- RuNiMnSi in F-43m: r²SCAN enthalpy of formation -0.47 eV per atom